| formula | system | method | remark | ⁶⁹Ga isotropic hyperfine coupling [MHz] | ⁶⁹Ga anisotropic hyperfine parameter b (A∥ = a + 2b) [MHz] |
|---|---|---|---|---|---|
| wurtzite gallium(III) nitride | calcium–scandium complex (Ca_Ga–Sc_Ga), charge 0, spin 1/2, about C1 symmetry, nucleus: Ga with 4 N at 1.93 to 1.95 Å, 3.36 Å from the atom with the most spin | DD-PBE0 on HSE06 geometries | the isotropic part lacks core polarization | -11.8 | 0.53 |
| monoclinic gallia | zirconium–oxygen complex (Zr_Ga–O_i), charge 0, spin 1/2, on the Ga site with 6 O at a mean 2.00 Å, about C1 symmetry, nucleus: Ga with 5 O at 1.86 to 2.00 Å, 2.0 Å from the atom with the most spin | HSE06 | this charge is never the stable one; the isotropic part lacks core polarization | -92.0 | -2.30 |